Computed values

1. O vacancy with 2 La in place of 2 Hf beside it near the interface of orthorhombic HfO2(100) on amorphous SiO2, located 0.7 Å inside the orthorhombic HfO₂ layer from interface 1: HISS (remark: one site in one model; a lower state of another sort isn't counted; includes a wider rearrangement of the stack; a hybrid's energy for a metal is a doubtful reference; not checked against measurements) passivation reaction energy (negative if exothermic) exchanging atoms with double hcp La and hcp Hf (Fermi level at mid-gap of orthorhombic HfO2) 0.47 eV